According to DFT-HSE06, Fe<sub>Ga</sub> in α-gallium nitride (charge -1, spin 2, about Cs symmetry, nucleus: Ga with 4 N at 1.90 to 1.96 Å, 3.19 Å from the atom with the most spin, mean of 2 alike) (remark: the isotropic part lacks core polarization) has a principal value of A(⁶⁹Ga) closest to zero of 2.25 MHz, a ⁶⁹Ga A-tensor eigenvalue of intermediate magnitude of 2.97 MHz and a ⁶⁹Ga principal hyperfine coupling constant (largest in magnitude) of 4.07 MHz.

At the ωB97X-D3(BJ) level, the gas-phase transition state [Al(CH<sub>3</sub>)<sub>3</sub>···Si(OH)<sub>2</sub>(OSiH<sub>3</sub>)<sub>2</sub>]‡ leading to Al(OSi(OH)(OSiH<sub>3</sub>)<sub>2</sub>)(CH<sub>3</sub>)<sub>2</sub> + CH<sub>4</sub> (singlet path; second reactant: a molecular model of a geminal silanol; surface modeled: silica) shows an absolute value of the imaginary frequency of 1098 cm-1, an Al–H distance for the extra bond between the two reactants of 1.82 Å, a Mayer bond order of the extra aluminum–hydrogen bond connecting the two reactant fragments of 0.15 and a q<sub>Hirshfeld</sub> (first reactant fragment) of -0.02 e.

According to HISS + one-dimensional multiphonon theory with HSE06 coupling, Sn<sub>Hf</sub> in monoclinic hafnium oxide (net spin 1 μB at charge +1 and 0 μB at charge 0) (remark: the host also self-traps holes; near or past the s-wave limit, so it only shows fast capture; such values missed their lab check badly, and real capture can be far faster) has a σ<sub>p</sub> (direct multiphonon, 300 K, q = 0) of 8e-15 cm².

At the harmonic transition-state theory on rev-vdW-DF2 level, C<sub>2</sub>H<sub>4</sub>* + O* → CH<sub>2</sub>CH* + OH* on Rh(111) (remark: this method missed its lab check on barriers) shows a log10 of the forward rate constant in s⁻¹ at 200 °C, per site at unit coverages of -0.2, a log10 of the forward rate constant in s⁻¹ at 300 °C, per site at unit coverages of 2.0, a log10 of the forward rate constant in s⁻¹ at 400 °C, per site at unit coverages of 3.6 and a log10 of the reverse reaction rate per site in s⁻¹ at unit coverages and 300 °C of 3.6.

According to RPBE//rev-vdW-DF2, CH<sub>3</sub>CCHCCH<sub>2</sub>(ads) → CH<sub>3</sub>CCH(ads) + CH<sub>2</sub>C(ads) on mixed-terminated (Al/Rh) RhAl(110) (remark: the barrier may be too low, as DFT didn't follow the whole path) has a barrier height from the adsorbed reactant to the transition state of 1.16 eV.

At the r²SCAN+rVV10 level, the etch step (*N)SiF3 + PF5(g) → *N(PF4) + SiF4(g) (PF5 breaking the last Si-N back bond; once the site has reacted with 2 HF; the site also has a dative bond) on β-Si<sub>3</sub>N<sub>4</sub>(0001) with 6.0 × 10^14 cm⁻² NH<sub>2</sub> and 6.0 × 10^14 cm⁻² NH (1.50 nm² cell) (remark: other bonds change too; the reference surface relaxed to a lower form) shows a bond length of the newly formed N–P bond in the product state of 1.63 Å.

At the transition-state theory on rev-vdW-DF2//r²SCAN+rVV10 (no better than guessing on published processes) level, the initial uptake of MoCl5 after the inhibitor ethanol (100 Pa; a full layer wherever it stays) on bare Mo(110) vs. AlN(0001), surface Al atoms ¾ NH<sub>2</sub>-capped and ¼ NH<sub>3</sub>-capped (precursor at 10 Pa) (remark: this method missed its lab check on sticking probabilities; first steps on ideal surfaces, not a film's selectivity; this approach missed its lab check on selectivity; uptake on AlN may be too low; uptake on Mo(110) is rough) shows a log10 of the relative uptake rate on Mo(110) versus AlN at 250 °C of 4.6, a log10 of the relative uptake rate on Mo(110) versus AlN at 400 °C of 4.7 and a log10 of the relative uptake rate on Mo(110) versus AlN at 550 °C of 4.7.

At the LAK on r²SCAN geometries level, an O atom (neighbours Ga at 1.84 Å (which has 3 O), Ga at 1.85 Å (4 O), In at 2.23 Å (5 O); 2.95 Å from the defect) at an O vacancy (charge +1; the missing O was bonded to 1 In and 2 Ga; nearest metals Ga at 1.8 Å, Ga at 2.1 Å, In at 2.3 Å, In at 3.1 Å and In at 3.5 Å) in amorphous In-Ga oxide (In:Ga = 2:1) (remark: a learned potential made the glass; it may ionize in a larger cell; this form is never the stable one in HSE06) shows a s-like net spin within the atom's PAW radius of 0.006 electrons and an on-site p spin magnetisation within the PAW radius of 0.050 electrons.